Calculations on BeBr2 (P42/nmc) with r²SCAN+rVV10 yield a shear modulus μ of 15 GPa and an E of 38 GPa.

Calculations on Pb3GeS4 (Pm) with r2SCAN meta-GGA yield a volume per atom of 25.6 Å³ per atom.

Calculations on CuHgF5 (C2/c) with r²SCAN+U yield a volume per atom of 13.8 Å³ per atom.

Calculations on monoclinic NaNi2O4 (P2_1/m) (temperature: 300) with Boltzmann equation in the hybrid HSE06 yield an average phonon broadening relative to mode frequency at 300 K from the BTE with the HSE06 hybrid functional of 1.16 % and a κC/(κP + κC) at 300 K (phonon BTE, HSE06) of 3.33 %.

Calculations on orthorhombic ZnAlON (Pmc2_1) with HSE06 hybrid DFT yield a computed band-gap energy of 3.43 eV.

Calculations on trigonal CsNaSn2Sb2 (P3m1) (temperature: 300) with r²SCAN+rVV10 yield a lattice thermal conductivity along the c axis at 300 K (BTE, r2SCAN) of 0.66 W/(m K).

With optB86b-vdW, we obtain for orthorhombic SOF2 (P2_12_12_1) a volume per atom of 16.4 Å³ per atom.

Calculations on tetragonal K2MnV2O7 (P-42_1m) with r²SCAN+U yield an E_f of -2.39 eV atom⁻¹.

With r²SCAN+rVV10, we obtain for K2ZnSnTe4 (I-42m) a shear modulus μ of 14 GPa and an E of 35 GPa.

With r2SCAN meta-GGA, we obtain for orthorhombic NaLiC12 (Immm) a shear modulus μ of 107 GPa and an E of 257 GPa.

Calculations on tetragonal Rb2NaCaBiSe (P4/nmm) with r²SCAN+rVV10 yield a bulk modulus B0 of 20 GPa.

With r2SCAN meta-GGA, we obtain for orthorhombic Pr5W10Si10C3 (Cmmm) an E_f of -0.39 eV atom⁻¹.

With r2SCAN meta-GGA, we obtain for trigonal TiTaRe2 (P3m1) a magnetization M of 0.00 μB per atom.

Calculations on rutile-type SiO2 (temperature: 600) with r2SCAN meta-GGA yield a lattice thermal conductivity along the c axis at 600 K (BTE, r2SCAN) of 50.95 W/(m K).

Calculations on rhombohedral Sc4Ti3O12 (R3m) with r2SCAN meta-GGA yield a piezoelectric d coefficient for hydrostatic loading of 9.4 pC/N, a minimum principal piezoelectric strain coefficient for a field along the polar axis of -5.9 pC/N, a maximum shear piezoelectric coefficient of 16.0 pC/N and a max. thickness-shear k² of 5.3 %.

Calculations on the tetragonal AgScSe2 (100) surface (I4_1/amd) with r2SCAN meta-GGA yield a surface formation energy of 0.37 J/m².

With r²SCAN+rVV10, we obtain for tetragonal Hf2Co2SnTe (P-4m2) a shear modulus μ of 90 GPa and an E of 225 GPa.

Calculations on the tetragonal SnGe2Si (116) surface (I-42d) with r2SCAN meta-GGA yield a surface formation energy of 1.01 J/m².

Calculations on the tetragonal HfCl (101) surface (P4/nmm) with r²SCAN+D4 (remark: perhaps lowered by a distortion) yield a surface formation energy of 0.29 J/m².

With linear response in r²SCAN, we obtain for cubic Ac4As3 (Pm-3m) an electron-phonon coupling parameter λel-ph of 0.24.

Calculations on Tm2Cu(SO4)2(TeO3)2 (P-1) with r²SCAN+U (remark: 4f moments left out) yield a maximum local magnetic moment of 0.72 μB, a Js of 0.00 T and an energy of the lowest non-ferromagnetic order relative to the ferromagnetic state of -2 meV per magnetic atom.

Calculations on cubic Cu3WO6 (Pa-3) (temperature: 300) with r²SCAN+U (remark: without scattering by spins) yield a maximum directional κL at 300 K from the r2SCAN+U phonon Boltzmann transport equation of 1.84 W/(m K), an average lattice thermal conductivity of the isotopically pure crystal at 300 K (BTE, r2SCAN+U) of 1.84 W/(m K), a lattice thermal conductivity along the a axis at 300 K from the Boltzmann transport equation with r2SCAN+U of 1.84 W/(m K), a lattice thermal conductivity along the b axis at 300 K (BTE, r2SCAN+U) of 1.84 W/(m K) and a κph ∥ c (300 K, BTE, r2SCAN with Hubbard U) of 1.84 W/(m K).

In experiments on WTe2 (Pmn21), the density is 9.43 g/cm³. With r2SCAN meta-GGA, we obtain for orthorhombic WTe2 (Pnma) a crystal density of 8.72 g/cm³, an energy relative to the most stable decomposition products of -66 meV atom⁻¹, a cohesive energy (E_coh) of 4.29 eV atom⁻¹ and an electronic density of states at the Fermi level N(EF) of 0.11 per eV per atom.

Calculations on monoclinic Tl2SiTe2Se (P2_1/c) with r²SCAN+rVV10 yield a volume per atom of 31.1 Å³ per atom.

With r²SCAN+rVV10, we obtain for the monoclinic Er2HfS5 (001) surface (C2/m) (alt. termination) (remark: may be polar) a surface formation energy of 0.90 J/m².

Calculations on the orthorhombic Ta8MoGa2Ge (041) surface (Cccm) with r2SCAN meta-GGA yield a surface formation energy of 2.26 J/m².

Calculations on rhombohedral Lu6TeO12 (R-3) (temperature: 300) with r2SCAN meta-GGA yield a lattice thermal conductivity along the c axis at 300 K (BTE, r2SCAN) of 6.38 W/(m K).

With a learned potential, harmonic, on a structure that the potential relaxed and DFT didn't, we obtain for rhombohedral CuSn2SbTe4 (R3m) a lowest Γ-point optical phonon frequency from a machine-learned potential (negative if imaginary) of 25 cm⁻¹, a highest Γ-point phonon frequency without LO-TO splitting (machine-learning potential) of 169 cm⁻¹, a lowest cell-doubling zone-boundary phonon frequency (MLIP, imaginary modes shown as negative) of 5 cm⁻¹, a most negative phonon frequency (MLIP, 0 if no imaginary modes) of 0 cm⁻¹, a highest phonon frequency from a machine-learned interatomic potential of 170 cm⁻¹ and an average vibrational frequency calculated with a machine-learned force field of 89 cm⁻¹.

With DD-r²SCANH, we obtain for Na2S3 (Pnma) a smallest vertical gap relative to the band gap Eg, both from DD-r2SCANH of 0.01 eV.

With DD-r²SCANH with spin-orbit coupling, we obtain for tetragonal SeO2 (P4_12_12) a smallest vertical gap relative to the band gap Eg, both from DD-r2SCANH of 0.00 eV.

With derived from AMSET without the carriers' screening of phonons (r²SCAN's bands fitted to HSE06's, with spin-orbit coupling), and from the phonons' Boltzmann equation (r²SCAN+rVV10), we obtain for monoclinic Pb2SnGeTe4 (Cm) (temperature: 300) a ZT_max (n-type, T = 600 K, κph scaled from 300 K) of 1.38.

Calculations on monoclinic RbSb2O4(PO4) (C2/c) with r2SCAN meta-GGA yield a bulk modulus B0 of 91 GPa.